At the r2SCAN+U level, InCrF6 [R-3] shows a magnetisation of 0.33 T.
According to r²SCAN, ErWC2 [Pnma, no. 62] has a resistivity times mean free path along worst axis of 31.5 ×10⁻¹⁶ Ω m².
According to r2SCAN+U, MgMnGe2O6 [C2/c, no. 15] has a volume of 11.4 Å³/atom.
According to r²SCAN, Ho2RhSi3 [P63/mmc, no. 194] has a field gradient Vzz (Rh) of 10.2 ×10²¹ V/m², a field gradient's asymmetry (Rh) of 0.00, a field gradient Vzz (Si) of -1.95 ×10²¹ V/m² and a field gradient's asymmetry (Si) of 0.37.